Calculated properties

Q: What does RPBE on r2SCAN geometries give for one impact of a neutral 25 eV Ne atom on clean Si(100)-p(2×2) asymmetric-dimer surface after addition of 13.5 F/nm² (incident along the normal, aimed at a point 0.1 Å from the highest Si atom, on a line that passes 1.30 Å from F 0.8 Å above the top and 1.50 Å from F 0.6 Å above the top, slab at 0 K, at the moment of the greatest force on the projectile) (remark: not checked against measurements; one trajectory, not a mean)?
A: The potential energy (relative to the slab at rest and the projectile far away) is 16.18 eV.